Computed values

Task: estimate the PBEsol on rescaled r2SCAN geometries (VASP) result for the Sn_Si substitutional defect at a (0001) double Shockley SF (DSSF) with (6,2) stacking in SiC (carborundum) (P6_3mc, #186) (4H stacking, Zhdanov indices ordered towards the Si face, total charge 0 e) (remark: not checked against measurements).
Answer: segregation energy (on the site nearest the fault plane, negative if bound, from the bulk's hexagonal site) 0.037 eV and segregation energy (on the lowest site near the fault, negative if bound, from the bulk's hexagonal site) 0.036 eV

Task: estimate the PBEsol on r2SCAN geometries result for W substituting for Ru at the unstable stacking fault for 1/3[-12-10] slip on (10-10) in Ru (elemental ruthenium) (P6_3/mmc, #194) (remark: not checked against measurements; the reference site may not be converged).
Answer: segregation energy (on the site nearest the fault plane, negative if bound) -0.245 eV

Q: What does RPBE on r2SCAN geometries give for Pt substituting for Cu at the unstable stacking fault for 1/6[11-2] slip on (111) in Cu (copper) (Fm-3m, #225) (remark: not checked against measurements)?
A: The segregation energy (on the site nearest the fault plane, negative if bound) is -0.012 eV.